Calculated properties

We ran r²SCAN+U on RbCe(SO4)2·H2O [P21/c, No. 14] and found that its nearest-neighbour H–O distance is 0.97 Å, its nearest-neighbour S–O distance is 1.47 Å, its nearest-neighbour Ce–O distance is 2.43 Å and its nearest-neighbour Rb–O distance is 2.87 Å.
We ran DFT (r2SCAN) on HfPd9Sn2 [P4/mmm, No. 123] and found that its nearest-neighbour Hf–Pd distance is 2.80 Å, its Pd–Pd nearest-neighbor distance is 2.80 Å and its nearest-neighbour Pd–Sn distance is 2.83 Å.
When Sr3Fe2OsO9 [P-3m1, No. 164] is calculated with r²SCAN+U, the nearest-neighbour Os–O distance is 1.91 Å, the nearest-neighbour Fe–O distance is 1.92 Å and the nearest-neighbour Sr–O distance is 2.72 Å.
We ran DFT (r2SCAN) on Zr3NbN3 [Cmcm, No. 63] and found that its nearest-neighbour Nb–N distance is 2.15 Å and its nearest-neighbour Zr–N distance is 2.23 Å.
We ran r²SCAN+U on LaCe2O4I [P4/mmm, No. 123] and found that its nearest-neighbour Ce–O distance is 2.28 Å, its nearest-neighbour La–O distance is 2.54 Å and its nearest-neighbour Ce–I distance is 3.79 Å.
We ran r²SCAN+rVV10 on C13H9BrN2O2 [P21, No. 4] and found that its nearest-neighbour H–O distance is 0.99 Å, its nearest-neighbour C–H distance is 1.08 Å, its nearest-neighbour C–O distance is 1.23 Å, its N–N nearest-neighbor distance is 1.26 Å, its C–C nearest-neighbor distance is 1.37 Å and its nearest-neighbour C–Br distance is 1.90 Å.
We ran r²SCAN+U on MgFeGe2O6 [C2/c, No. 15] and found that its nearest-neighbour Ge–O distance is 1.71 Å, its nearest-neighbour Mg–O distance is 2.02 Å and its nearest-neighbour Fe–O distance is 2.08 Å.
We ran DFT (r2SCAN) on RbK6NaO [P1, No. 1] and found that its nearest-neighbour K–O distance is 2.62 Å, its nearest-neighbour Rb–K distance is 4.37 Å and its nearest-neighbour K–Na distance is 4.44 Å.
When Cs2KThAt6 [P4/mmm, No. 123] is calculated with r²SCAN+rVV10, the nearest-neighbour Th–At distance is 3.17 Å, the nearest-neighbour K–At distance is 3.32 Å and the nearest-neighbour Cs–At distance is 4.44 Å.
We ran DFT (r2SCAN) on Ba3Ca2Au3 [Cmcm, No. 63] and found that its nearest-neighbour Ca–Au distance is 3.04 Å and its nearest-neighbour Ba–Au distance is 3.37 Å.
We ran r²SCAN+U on Ag3NpI2Br6 [C2/m, No. 12] and found that its nearest-neighbour Np–Br distance is 2.78 Å and its nearest-neighbour Ag–I distance is 2.82 Å.
We ran r²SCAN+rVV10 on K2ZrCl4F2 [C2/m, No. 12] and found that its nearest-neighbour Zr–F distance is 1.98 Å, its nearest-neighbour Zr–Cl distance is 2.49 Å and its nearest-neighbour K–F distance is 2.68 Å.
When Ag8TiS6 [Pmn21, No. 31] is calculated with DFT (r2SCAN), the nearest-neighbour Ti–S distance is 2.28 Å and the nearest-neighbour Ag–S distance is 2.43 Å.
When Ni5Cu6 [C2/m] is calculated with DFT (r2SCAN), the Ni–Ni nearest-neighbor distance is 2.43 Å, the nearest-neighbour Ni–Cu distance is 2.46 Å and the Cu–Cu nearest-neighbor distance is 2.48 Å.
When KMgPuBr6 [P-31c] is calculated with r²SCAN+U, the nearest-neighbour Mg–Br distance is 2.69 Å, the nearest-neighbour Pu–Br distance is 2.89 Å and the nearest-neighbour K–Br distance is 3.30 Å.
We ran DFT (r2SCAN) on CaSc2Mg [P4mm, No. 99] and found that its nearest-neighbour Sc–Mg distance is 3.17 Å, its Sc–Sc nearest-neighbor distance is 3.20 Å and its nearest-neighbour Ca–Mg distance is 3.46 Å.
When Y4InSnN [Cmcm, No. 63] is calculated with DFT (r2SCAN), the nearest-neighbour Y–N distance is 2.35 Å, the nearest-neighbour Y–In distance is 3.18 Å and the nearest-neighbour Y–Sn distance is 3.19 Å.
We ran DFT (r2SCAN) on YZrIr4 [F-43m, No. 216] and found that its Ir–Ir nearest-neighbor distance is 2.63 Å, its nearest-neighbour Y–Ir distance is 3.09 Å and its nearest-neighbour Zr–Ir distance is 3.09 Å.
We ran DFT (r2SCAN) on InZr3F15 [R-3c] and found that its nearest-neighbour In–F distance is 2.08 Å and its nearest-neighbour Zr–F distance is 2.09 Å.
We ran r²SCAN+U on Ba3MgW2O9 [C2, No. 5] and found that its nearest-neighbour W–O distance is 1.88 Å, its nearest-neighbour Mg–O distance is 2.07 Å and its nearest-neighbour Ba–O distance is 2.84 Å.
We ran DFT (r2SCAN) on Sr4NF5 [Immm, No. 71] and found that its nearest-neighbour Sr–F distance is 2.45 Å and its nearest-neighbour Sr–N distance is 2.57 Å.
When Sn2SiS4 [Cm, No. 8] is calculated with r²SCAN+rVV10, the nearest-neighbour Si–S distance is 2.10 Å and the nearest-neighbour Sn–S distance is 2.76 Å.
When Mo2B3 [Cmcm] is calculated with DFT (r2SCAN), the B–B nearest-neighbor distance is 1.77 Å and the nearest-neighbour Mo–B distance is 2.26 Å.
We ran DFT (r2SCAN) on Ba2HoSbO6 [Fm-3m, No. 225] and found that its nearest-neighbour Sb–O distance is 1.99 Å, its nearest-neighbour Ho–O distance is 2.21 Å and its nearest-neighbour Ba–O distance is 2.98 Å.